{"formula": "SrMgAu2Zn", "sg": "I-4m2", "xc": "DFT (r2SCAN)", "formation enthalpy [eV per atom]": -0.62}